DFT results

[GGA-PBE] CrBaK5As4 in Cc: net magnetic moment μ = 0.1 μ_B/atom
[GGA-PBEsol] Mn2CdTe3 in P3m1, uniaxial strain ∥ [0001]: -1%: net magnetic moment μ = 0.0 μ_B/atom
[PBE+U] NiKGeO4 in Cc: net magnetic moment μ = 0.0 μ_B/atom
[GGA-PBEsol] AgLi3Nd2 in R-3m, uniaxial strain ∥ [0001]: +2% (remark: doubtful: the cells may be in different spin or electronic states, so their differences needn't come from the stated change): net magnetic moment μ = 1.5 μ_B/atom
[GGA-PBE] Ni2PtPd in R-3m: net magnetic moment μ = 0.5 μ_B/atom
[GGA-PBE] CrRh3 in Pm-3m: net magnetic moment μ = 0.3 μ_B/atom
[GGA-PBE] VSe2 in P-3m1 (remark: not the ground state; doubtful): net magnetic moment μ = 0.1 μ_B/atom
[GGA-PBEsol] CoMnSr2O6 in P4/mmm, uniaxial strain ∥ [110]: -1%: net magnetic moment μ = 0.5 μ_B/atom
[r²SCAN] MnTiSr2O6 in P4/mmm (remark: not the ground state): net magnetic moment μ = 0.3 μ_B/atom
[WC] MnPtCoFe in Pmmm (remark: not the ground state): net magnetic moment μ = 1.0 μ_B/atom
[GGA-PBEsol] Mn2Ca3O7 in Cmcm, biaxially strained by -3.6% in the (001) plane: net magnetic moment μ = 0.5 μ_B/atom
[r²SCAN] Mn4V3PbO12 in R-3: net magnetic moment μ = 1.1 μ_B/atom